Calculated properties

DFT-r2SCAN gives TlPF4 (space group C2) (remark: without LO-TO splitting) an ω_max(Γ) of 770 1/cm.
DFT-HSE06 predicts that CaZrO3 (space group Pm-3m) (same cell size and shape as CaGeO3) (remark: without LO-TO splitting) has an ω_max(Γ) of 1054 1/cm.